Computed values

* O(2×2)/Ru(0001) surface with hcp-site O at 1/4 ML coverage, C atom (in C12H9Co2O6; bonded to O and Co, and to O and Ru of the surface) of reacted dicobalt hexacarbonyl tert-butylacetylene (split into C12H9Co2O6 (on O and Ru) and H (on Ru)), θ = 0.57 nm⁻²: r2SCAN+rVV10 (remark: other products may be lower) bond length C-O 1.28 Å, bond length C-Co 1.95 Å, bond length C-O (to the surface) 1.29 Å, bond length C-Ru (to the surface) 2.45 Å, height above the adsorbate-free surface's top heavy atom 0.9 Å
* MgAl2O4 spinel in Fd-3m, Sb on Mg's site: r2SCAN with HSE06 band edges (remark: such peaks were too low in GaN) emission peak if radiative (electron capture at charge +2) 3.14 eV
* F-substituted rutile SnO₂(110) (initially bare, 2.3 O/nm² replaced, 2 F per O), removal of one surface atom as SnF4(g), surface unit cell of 1.29 nm²: rev-vdW-DF2//r2SCAN+rVV10 (remark: not checked against measurements; an upper bound; sensitive to the slab's thickness) removal energy (at the easiest site found, with any ligands taken from the surface) 5.64 eV
* Sb adatom on Rh(111): transition-state theory on PBEsol (remark: the same calculation in r2SCAN+rVV10 missed its lab check on barriers) rate per path of hopping in the easiest direction (25 °C) 4.8e+08 s⁻¹, rate per path of hopping in the easiest direction (100 °C) 2.6e+09 s⁻¹, rate per path of hopping in the easiest direction (250 °C) 1.7e+10 s⁻¹, rate per path of hopping in the easiest direction (400 °C) 5e+10 s⁻¹
* a-HfO₂ with each replaced O exchanged for 2 Br, 2.5 per nm², starting from the bare surface, recoil ejection of Hf from the surface, surface-normal outward recoil, Hf with 3 Hf-O / 4 Hf-Br bonds to the surface, 1.62 Å below the topmost atom, lateral cell 1.19 nm², 0 K: r²SCAN (remark: not checked against measurements; a learned potential made the glass) frozen-atom removal energy (to take neutral Hf far away with every atom frozen) 21.56 eV
* 2H-MoTe₂ (P63/mmc) substitutionally doped with vanadium to 4.1×10²⁰ cm⁻³ (3.12% of the molybdenum sites), non-SOC calculation, bulk layered phase, ordered array of charge-neutral dopants, undoped lattice constants from r2SCAN+rVV10: LAK on r2SCAN+rVV10 geometries (remark: not checked against measurements) magnetic moment per dopant 0.23 μB, magnetic moment on V 0.11 μB, magnetic moment on V's neighbors -0.03 μB
* HfHCp(NH) adsorbed on Hf/N-terminated HfN(100): RPBE//rev-vdW-DF2 (remark: the same calculation in rev-vdW-DF2 missed its lab check) formation energy (against Hf(s), CH4(g), NH3(g) and H2(g)) 3.77 eV
* Si₂H₆ adsorbed on Si-terminated CoSi₂(111) precovered with 4.0 (Cp) per nm², 1.49 nm² surface supercell: RPBE//rev-vdW-DF2 (remark: the same calculation in rev-vdW-DF2 missed its lab check on clean surfaces; the layer has a lower arrangement that the search missed; the clean surface's cell may differ in width) change in adsorption energy from the clean surface (positive if weaker) 0.07 eV
* zinc-blende ZnS in F-43m, interstitial Co: HSE (remark: a lower state may be missing; this method missed its lab check on levels) zero phonon line (electron capture at charge +2) 2.50 eV, relaxation energy (electron capture at charge +2) 0.57 eV, emission peak if radiative (electron capture at charge +2) 1.93 eV, emission width at 300 K (electron capture at charge +2) 0.42 eV
* 4H-SiC, complex of a vanadium dopant on a Si site and H at an interstitial site, ground-state structure at each charge state q: r²SCAN (remark: not checked against measurements) lowest principal value of the elastic dipole (positive if it expands the crystal) (charge +2, Fermi level at the valence band top) 2.6 eV, middle principal value of the elastic dipole (positive if it expands the crystal) (charge +2, Fermi level at the valence band top) 13.7 eV, highest principal value of the elastic dipole (positive if it expands the crystal) (charge +2, Fermi level at the valence band top) 13.7 eV
* sapphire (Al₂O₃), La_{Al}–La_{Al} pair, charge +1, spin 1/2, about C1 symmetry, nucleus: Al with 6 O at 1.80 to 2.01 Å, 1.96 Å from the atom with the most spin: DD-PBE0 on HSE06 geometries (remark: the isotropic part lacks core polarization) isotropic ²⁷Al hyperfine coupling a -16.2 MHz, axial ²⁷Al hyperfine coupling b (A∥ = a + 2b) 0.47 MHz
* substitutional Zn at the Cu site of the coincident-site heterointerface between Al-terminated θ-phase CuAl₂(001) and a two-layer graphene stack, 1 solute per 1.08 nm², 3:20 surface-cell coincidence, twist 15°, graphene strain 3.5% and -0.4%: rev-vdW-DF2 (remark: not checked against measurements; an idealized interface, with no sites tried inside the graphene) segregation energy from a substitutional site in bulk CuAl2 (negative if bound) (most stable site) -0.08 eV
* the reaction Ti(CH3)2Cp2* → Ti(cyclo[CCHCHCHCH])(CH3)2(Cp)* + H* on Si-terminated C54-TiSi2(111) precovered with 5.5 I per nm², 1.82 nm² cell: harmonic transition-state theory on RPBE//rev-vdW-DF2 (remark: the surface itself rearranges; the layer rearranges into a higher form than its reference, and a lower one may exist; may be too fast, as any rise to the separated fragments isn't counted; the reactant is unbound in this method, so this means little) log10 of the forward rate constant in s⁻¹ (200 °C) -17.5, log10 of the forward rate constant in s⁻¹ (300 °C) -12.3, log10 of the forward rate constant in s⁻¹ (400 °C) -8.7
* hexagonal HfB₂ in No. 191, Na impurity, chemical-potential range limited by precipitation of the pure elements or by vacancies forming spontaneously, without other compounds as competing phases: PBEsol on r2SCAN geometries (remark: not checked against measurements; may not be converged with the cell's size; this route is in doubt) equilibrium activation energy of diffusion as an interstitial, from its most stable site (Hf-rich) 8.99 eV, equilibrium activation energy of diffusion as an interstitial, from its most stable site (B-rich) 12.23 eV
* aqueous-phase [NiF(H₂O)₅]2+, octahedral structure, 2S + 1 = 2: ωB97M-V/SMD//B3LYP-D4 with no outer waters Wiberg bond order from Ni to F 0.53, lowest Wiberg bond order from Ni to water 0.24, highest Wiberg bond order from Ni to water 0.33
* decomposition of surface-bound MoO₂F₂ to surface-bound MoO₂F and F on Mo(110) with 10.7 coadsorbed CO per nm², 1.12 nm² surface supercell: rev-vdW-DF2 (remark: the barrier may be too high, as the path starts above the reactants' lowest state; the layer rearranges into a higher form than its reference, and a lower one may exist) Mo-F distance in the transition state (breaking bond) 2.23 Å, magnitude of the transition state's imaginary frequency (rigid slab) 98 cm-1, net Bader charge on the adsorbate in the transition state -1.35 e, zero-point correction to the forward barrier -0.01 eV
* clean anatase TiO₂(101) surface, intact adsorbed GaMe3, θ = 0.86 nm⁻²: r2SCAN on r2SCAN+rVV10 geometries shift of the vacuum level by the adsorbate (relative to the adsorbate-free surface) 0.11 eV
* gas-phase reaction Sn(OH)₂Cl₂ + H₂O → Sn(OH)₃Cl + HCl: CCSD(T)//ωB97X-D3(BJ) reaction enthalpy at 298 K 52.6 kJ/mol
* interstitial H defect near the a-Al₂O₃/β-Ga₂O₃ interface with (-201) orientation, within amorphous Al₂O₃, 4.7 Å off interface 1, attached to 1 O in charge state q = +1, to 2 Al in charge state q = -1: HSE (remark: one site in one model; its depth differs with its charge) net spin moment (charge state +1) 0.00 μB, length of the H atom's shortest bond, to O (charge state +1) 0.972 Å, intrinsic atomic orbital (IAO) charge of the H atom (charge state +1) 0.41 e
* hexagonal Ti₃SiC₂ in No. 194, In_{Si} defect: r²SCAN (remark: not checked against measurements) solution energy (against bulk In and bulk Si) 0.79 eV
* non-crystalline Ga-Zn oxide of metal composition Ga:Zn = 5:1, Zn atom (bonded to 4 O at 1.92 to 2.08 Å), undefected host, quenched structure no. 7: LAK on r2SCAN geometries (remark: such values missed their lab check; a learned potential made the glass) quadrupole coupling C_Q of ⁶⁷Zn -13.7 MHz
* initial complex of Sc(C₂H₅)Br₂ with Zn(C₂H₅)₂ on the gas-phase ligand-exchange pathway to Sc(C₂H₅)₂Br + Zn(C₂H₅)Br, 2S+1 = 1: ωB97X-D3(BJ) Sc-H Mayer bond order (additional bond between the two reactants) 0.13, C-Zn distance (additional bond between the two reactants) 2.22 Å, C-Zn Mayer bond order (additional bond between the two reactants) 0.45, total Hirshfeld charge on the first reactant's atoms -0.13 e
* GaN, In_{Ga}–V_{N} pair, charge +2, spin 1/2, about Cs symmetry, nucleus: N with 3 Ga at 1.92 to 1.95 Å and 1 In at 2.11 Å, 2.11 Å from the atom with the most spin: HSE net p spin on the atom (in its PAW sphere) 0.035 electrons
* adsorbed H₂O on the Al/Cu-terminated (001) facet of the η2 phase of CuAl (lattice parameters a > c > b): RPBE//rev-vdW-DF2 (remark: the same calculation in rev-vdW-DF2 missed its lab check) adsorption energy (negative if bound) -0.42 eV
* wurtzite Al₀.₆₇Sc₀.₃₃N(0001) capacitor with Ru(0001) electrodes under short-circuit boundary conditions, 8 cation planes thick, ordered alloy with zigzag chains of the rarer cation, hcp Ru strained to fit the film, abrupt single-domain model, with 1 N added for each outermost cation at its top interface, polarized away from the top interface, planes counted from the interface that the polarization points away from: r2SCAN+rVV10 (remark: not checked against measurements) density of states at the Fermi level in cation plane 7 0.014 per eV per cation, density of states at the Fermi level in cation plane 8 0.051 per eV per cation
* ordered Hf₀.₅Zr₀.₅O₂ in No. 7, Si_{Hf}–V_{O} pair, at an O site coordinated by 2 Hf and 1 Zr (mean distance 2.11 Å), magnetic moment 0 μB in charge state 0 and 1 μB in charge state -1, metastable configuration in charge state -1: DD-r2SCAN (remark: it has rearranged away from the named sites; such barriers missed their lab check, and real ones can be far lower) classical capture barrier from the configuration-coordinate curves (electron capture at charge 0) 0.00 eV, Marcus capture barrier (electron capture at charge 0) 0.00 eV
* gaseous TiH4, name: titanium tetrahydride: PBE0-D3(BJ)//ωB97X-D3(BJ) adiabatic electron affinity 1.72 eV
* β-Si₃N₄(0001) with 6.0 NH₂/nm² and 6.0 NH/nm², gain peak (mostly the N-H stretch of weakly hydrogen-bonded NH bonded to Ru and Si) in the infrared difference spectrum (after less before, reacting groups only, field normal to the surface, 20 cm-1 line width) of the step N-H* + RuCp2 → N-Ru(C5H5)* + CpH, 1.5 nm² supercell: r2SCAN+rVV10 (remark: such values missed their lab check in r2SCAN+rVV10; the product may have lower forms) harmonic wavenumber 3532 cm-1
* oxygen interstitial (O_i) in a-InGaZnO₄ quenched at a rate of 3 K/ps, at a site where it rests at charge 0 as a peroxide ion, with O bonded to Zn at 2.08 Å, Ga at 2.20 Å, Zn at 2.21 Å, and O bonded to Ga at 1.93 Å, In at 2.20 Å: HSE (remark: a learned potential made the glass; not checked against measurements, and a related check on crystals missed; one site in one model; includes a lasting rearrangement of the glass) transition level above valence band (0/-2) 1.43 eV
* SiO₂(101) (α-cristobalite, 4.9 single silanols/nm²), reaction O-SiHCl2* + H2O → O-SiCl2(OH)* + H2 (co-reactant's ligand exchange; following O-H* + SiHCl3 → O-SiHCl2* + HCl; the grafted Si is bonded to one O of the surface), 1.63 nm² surface cell: transition-state theory on HSE06-D3(BJ)//r2SCAN+rVV10 (remark: r2SCAN+rVV10 missed its lab check on barriers) log10 of the rate of crossing the barrier in s⁻¹ (from the gas at 1 Torr, per free site, 100 °C) -7.7, log10 of the rate of crossing the barrier in s⁻¹ (from the gas at 1 Torr, per free site, 200 °C) -6.0, log10 of the rate of crossing the barrier in s⁻¹ (from the gas at 1 Torr, per free site, 300 °C) -4.9, log10 of the rate of crossing the barrier in s⁻¹ (from the gas at 1 Torr, per free site, 400 °C) -4.1, log10 of the rate constant of crossing the barrier in s⁻¹ (from the adsorbed state, 100 °C) -5.7, log10 of the rate constant of crossing the barrier in s⁻¹ (from the adsorbed state, 200 °C) -2.2
* bixbyite In₂O₃, Zn_{In} defect, In sublattice position coordinated by 6 O atoms, mean separation 2.19 Å, total spin magnetization 1 μB (charge state 0), 0 μB (charge state -1), metastable state of the 0 defect: HSE06 + one-dimensional multiphonon theory (remark: the same atoms are lower as another defect; other routes probably dominate; such values missed their lab check badly, and real capture can be far faster) direct multiphonon capture cross-section at 300 K (electron capture at charge 0) 2.6e-20 cm², direct multiphonon capture cross-section at 150 K (electron capture at charge 0) 1.5e-20 cm², direct multiphonon capture cross-section at 450 K (electron capture at charge 0) 3.3e-20 cm², direct multiphonon capture coefficient at 300 K (electron capture at charge 0) 6.4e-13 cm³/s, activation energy of the capture cross-section near 300 K (electron capture at charge 0) 0.02 eV
* Mo(HCl)(NH2)Cl4 adsorbed on Mo/N-terminated β-Mo2N(001): rev-vdW-DF2 (remark: this method missed its lab check; some starts fell apart, so it may be short-lived) formation energy (against Mo(s), HCl(g), NH3(g) and H2(g)) -5.24 eV